Computed values

Calculations on hexagonal ordered Hf0.5Zr0.5N (space group P-6m2, hexagonal) (under biaxial strain of -1.5% in the (11-20) plane) with GGA-PBE yield an average volume per atom of 12 Å³ per atom. With DFT-LDA, we obtain for trigonal SnHfS3Se (space group P3m1, trigonal) a formation energy from the elements of -1.1 eV atom⁻¹.